Simulation summary

Task: estimate the LDA result for a (1 0 0) slab of Hf1 O6 Sr2 Ti1 (I4/m, no. 87) (t_film = 8.3 Å).
Answer: electron affinity 3.41 eV